Simulation summary

Compound	System	Functional	Remark	Result
product complex of the gas-phase ligand exchange Ni(acac)2 + AlH3 → NiH(acac) + AlH2(acac)	triplet; acac: acetylacetonate	ωB97X-D3(BJ)	-	Ni–O distance (bond broken in the reaction) 3.41 Å; Mayer bond order for the nickel–oxygen bond that undergoes cleavage in the reaction 0.00; Al–H distance (bond broken in the reaction) 3.32 Å; Mayer bond order for the aluminum–hydrogen bond that undergoes cleavage in the reaction 0.02; nickel–hydrogen distance for the bond that the reaction forms 1.55 Å; bond order (Mayer) of the Ni–H bond formed on going from reactants to products 0.90
gaseous Ni(O2CH)	name: (formato)nickel	ωB97X-D3(BJ)	-	central atom–ligand distance d(Ni–O) 2.022 Å; angle subtended at Ni by two O atoms 66 degrees
gaseous Ni(dmap)2	name: bis(1-dimethylamino-2-propoxo)nickel	ωB97X-D3(BJ)	-	central atom–ligand distance d(Ni–O) 1.841 Å; central atom–ligand distance d(Ni–N) 1.946 Å; angle subtended at Ni by two N atoms 178 degrees; minimum bond angle θ(N–Ni–O) 89 degrees; largest N–Ni–O bond angle 91 degrees; angle subtended at Ni by two O atoms 179 degrees
gaseous Ni(OH)⁺	triplet, cation of: hydroxonickel	ωB97X-D3(BJ)	-	nickel–oxygen distance 1.692 Å
gaseous Ni(OMe)2⁻	doublet, anion of: dimethoxonickel	ωB97X-D3(BJ)	-	central atom–ligand distance d(Ni–O) 1.825 Å; angle subtended at Ni by two O atoms 180 degrees
gaseous Ni(acac)2⁻	doublet, anion of: bis(acetylacetonato)nickel	ωB97X-D3(BJ)	-	central atom–ligand distance d(Ni–O) 2.036 Å; minimum bond angle θ(O–Ni–O) 90 degrees; largest oxygen–nickel–oxygen bond angle 180 degrees
gaseous NiOBr	name: bromooxonickel	ωB97X-D3(BJ)	-	nickel–oxygen distance 1.640 Å; nickel–bromine distance 2.233 Å; θ(Br–Ni–O) 179 degrees
gaseous Ni(OMe)⁻	triplet, anion of: methoxonickel	ωB97X-D3(BJ)	a ground state's spin is unsure	nickel–oxygen distance 1.866 Å